With r2SCAN, we obtain for Ti3SnN (Cmcm) an electronic density of states near the Fermi level (within about 0.4 eV) of 0.594 states/eV per atom.
Calculations on Ag2SnAsP (P2/m) (1 + 1 superlattice) with WC (remark: doubtful: the k-mesh, or the interpolation on it, may be too coarse) yield an electronic density of states near the Fermi level (within about 0.4 eV) of 0.404 states/eV per atom.
With optPBE-vdW, we obtain for AlB2-type CaSi2 an electronic density of states near the Fermi level (within about 0.4 eV) of 0.504 states/eV per atom.
With vdW-DF-C09, we obtain for MnIr2Co (P4/mmm) an electronic density of states near the Fermi level (within about 0.4 eV) of 1.089 states/eV per atom, a spin polarisation near the Fermi level of 40.09 % and a maximum local spin moment of 2.392 Bohr magnetons.